Computed values

r2SCAN gives an O atom (bonded to 1 Ga and 3 Zn; 3.94 Å from the defect) at interstitial H (charge +1; as a hydroxyl; nearest metals Ga at 2.3 Å, Zn at 2.5 Å, Zn at 2.6 Å, Ga at 2.6 Å and Zn at 2.8 Å) in InGaZnO₄ (amorphous, quench rate = 270 K/ps) (remark: such values missed their lab check; a learned potential made the glass; includes a lasting rearrangement of the glass) a quadrupole coupling C_Q of ¹⁷O of -2.91 MHz and a field-gradient asymmetry η of 0.88.
HSE06 on r²SCAN geometries predicts that an O atom (bonded to 4 In; 2.85 Å from the defect) at interstitial H (charge -1; as a hydroxyl; nearest metals In at 2.4 Å, In at 2.6 Å, In at 2.6 Å, In at 2.9 Å and In at 3.0 Å) in amorphous indium-zinc oxide (5:1 In:Zn) (remark: such values missed their lab check; a learned potential made the glass; it may ionize in a larger cell; metals trap two of the electrons, and in HSE06 such forms are almost never as stable as charge +1; includes a lasting rearrangement of the glass) has a quadrupole coupling C_Q of ¹⁷O of -2.66 MHz.
r2SCAN predicts that an O atom (bonded to 1 In, 2 Ga and 1 Zn; 3.10 Å from the defect) at an O vacancy (charge 0; the missing O was bonded to 2 In and 1 Ga; nearest metals In at 1.5 Å, In at 1.6 Å, Ga at 2.9 Å, Ga at 3.1 Å and In at 3.4 Å) in amorphous phase of In-Ga-Zn-O with 3:1:2 cation stoichiometry (remark: such values missed their lab check; a learned potential made the glass; it may ionize in a larger cell; includes a lasting rearrangement of the glass; the sign means little, as η is near 1) has a quadrupole coupling C_Q of ¹⁷O of 4.25 MHz and a field-gradient asymmetry η of 0.90.
r2SCAN gives an O atom (bonded to 3 In; 2.96 Å from the defect) at an O vacancy (charge 0; the missing O was bonded to 4 In; nearest metals In at 1.9 Å, In at 2.1 Å, In at 2.3 Å, In at 3.0 Å and Ga at 3.2 Å) in amorphous indium-gallium oxide (3:1 In:Ga) (remark: such values missed their lab check; a learned potential made the glass; it may ionize in a larger cell) a quadrupole coupling C_Q of ¹⁷O of 4.91 MHz and a field-gradient asymmetry η of 0.68.
r²SCAN with semicore states predicts that an O atom (bonded to 4 In at 2.11 to 2.37 Å) in amorphous phase of In-Ga-Zn-O with 3:1:1 cation stoichiometry (pristine structure from quench run 3) (remark: such values missed their lab check; a learned potential made the glass) has a quadrupole coupling C_Q of ¹⁷O of 1.13 MHz.
r2SCAN predicts that an O atom (bonded to 1 Ga and 2 Zn; 3.54 Å from the defect) at an O vacancy (charge +2; the missing O was bonded to 1 Ga and 3 Zn; nearest metals Ga at 2.1 Å, Zn at 2.2 Å, Zn at 2.2 Å, Zn at 2.2 Å and Ga at 3.0 Å) in amorphous gallium-zinc oxide (1:1 Ga:Zn) (remark: such values missed their lab check; a learned potential made the glass; includes a lasting rearrangement of the glass) has a quadrupole coupling C_Q of ¹⁷O of 5.33 MHz and a field-gradient asymmetry η of 0.22.
r2SCAN predicts that an O atom (bonded to 1 In and 2 Ga; to 1 In and 3 Ga without the defect; 1.83 Å from the defect) at an O vacancy (charge +2; the missing O was bonded to 1 In and 2 Ga; nearest metals Ga at 2.1 Å, In at 2.4 Å, Ga at 2.6 Å, In at 3.3 Å and In at 3.3 Å) in amorphous In-Ga oxide (In:Ga = 2:1) (remark: such values missed their lab check; a learned potential made the glass; the sign means little, as η is near 1) has a quadrupole coupling C_Q of ¹⁷O of -3.95 MHz and a field-gradient asymmetry η of 0.98.
r2SCAN predicts that an O atom (bonded to 3 Ga; 3.95 Å from the defect) at interstitial H (charge -1; as a hydroxyl; nearest metals Ga at 2.4 Å, Ga at 2.7 Å, Ga at 3.6 Å, Ga at 3.7 Å and Ga at 3.7 Å) in am-Ga₂O₃ (remark: such values missed their lab check; a learned potential made the glass; metals trap two of the electrons, and in HSE06 such forms are almost never as stable as charge +1) has a quadrupole coupling C_Q of ¹⁷O of 5.88 MHz and a field-gradient asymmetry η of 0.39.
r2SCAN predicts that an O atom (neighbours Ga at 1.81 Å (which has 4 O), In at 2.15 Å (6 O), In at 2.16 Å (4 O); 2.86 Å from the defect) at an O vacancy holding one H (charge -1; as H on metal; the missing O was bonded to 2 In, 1 Ga and 1 Zn; nearest metals Ga at 2.1 Å, In at 2.1 Å, Zn at 2.4 Å, In at 2.5 Å and In at 3.6 Å) in amorphous phase of In-Ga-Zn-O with 3:2:1 cation stoichiometry (remark: such values missed their lab check; a learned potential made the glass; metals trap two of the electrons, and in HSE06 such forms are almost never as stable as charge +1; includes a lasting rearrangement of the glass) has a quadrupole coupling C_Q of ¹⁷O of 4.97 MHz and a field-gradient asymmetry η of 0.33.
r2SCAN gives an O atom (bonded to 1 In, 2 Ga and 1 Zn at 1.87 to 2.31 Å) in amorphous phase of In-Ga-Zn-O with 2:1:1 cation stoichiometry (pristine structure from quench run 7) (remark: such values missed their lab check; a learned potential made the glass) a quadrupole coupling C_Q of ¹⁷O of 2.95 MHz and a field-gradient asymmetry η of 0.73.
r2SCAN gives an O atom (bonded to 4 Zn; 3.07 Å from the defect) at interstitial H (charge -1; as a hydroxyl; nearest metals In at 2.6 Å, Zn at 2.7 Å, In at 2.8 Å, Zn at 2.8 Å and Zn at 2.9 Å) in amorphous indium-zinc oxide (1:2 In:Zn) (remark: such values missed their lab check; a learned potential made the glass; metals trap two of the electrons, and in HSE06 such forms are almost never as stable as charge +1; includes a lasting rearrangement of the glass) a quadrupole coupling C_Q of ¹⁷O of 2.33 MHz and a field-gradient asymmetry η of 0.08.
LAK on r²SCAN geometries predicts that an O atom (neighbours Ga at 1.87 Å (which has 3 O), Ga at 2.00 Å (5 O), Ga at 2.01 Å (5 O), In at 2.42 Å (6 O); 2.38 Å from the defect) at an O vacancy holding one H (charge +1; as H on metal; the missing O was bonded to 3 Ga; nearest metals Ga at 1.7 Å, Ga at 2.0 Å, Ga at 2.2 Å, Ga at 3.5 Å and Ga at 3.5 Å) in amorphous phase of In-Ga-Zn-O with 1:3:2 cation stoichiometry (remark: such values missed their lab check; a learned potential made the glass) has a quadrupole coupling C_Q of ¹⁷O of 3.36 MHz and a field-gradient asymmetry η of 0.84.
HSE06 on r²SCAN geometries gives an O atom (bonded to 3 In and 1 Ga at 1.89 to 2.55 Å) in amorphous indium-gallium oxide (1:1 In:Ga) (pristine structure from quench run 4) (remark: such values missed their lab check; a learned potential made the glass) a quadrupole coupling C_Q of ¹⁷O of 3.26 MHz.
HSE06 on r²SCAN geometries gives an O atom (bonded to 1 Ga and 3 Zn; to 4 Zn without the defect; 2.72 Å from the defect) at interstitial H (charge -1; as H on metal; nearest metals Zn at 1.6 Å, Zn at 1.8 Å, Zn at 2.8 Å, Zn at 3.2 Å and Ga at 3.3 Å) in amorphous gallium-zinc oxide (1:2 Ga:Zn) (remark: such values missed their lab check; a learned potential made the glass; usually not the lowest form at this charge; includes a lasting rearrangement of the glass) a quadrupole coupling C_Q of ¹⁷O of 2.48 MHz.
HSE06 on r²SCAN geometries gives an O atom (bonded to 1 In and 3 Zn at 1.96 to 2.22 Å) in amorphous phase of In-Ga-Zn-O with 1:1:4 cation stoichiometry (pristine structure from quench run 2) (remark: such values missed their lab check; a learned potential made the glass) a quadrupole coupling C_Q of ¹⁷O of -3.12 MHz.
r²SCAN with semicore states predicts that an O atom (bonded to 3 In and 1 Ga at 2.02 to 2.20 Å) in amorphous phase of In-Ga-Zn-O with 2:2:1 cation stoichiometry (pristine structure from quench run 5) (remark: such values missed their lab check; a learned potential made the glass) has a quadrupole coupling C_Q of ¹⁷O of -2.51 MHz.